DFT results

Within RPBE//rev-vdW-DF2, cyclo[C(C(C)(CH₃))CHCC(CH₂)CHCH]_ad + O_ad → cyclo[C(C(C)(CH₃))CCC(CH₂)CHCH]_ad + OH_ad on the (0001) surface of Ru (remark: not checked against measurements) is found to have a reaction energy E_rxn, non-interacting separate adsorbates of 0.62 eV.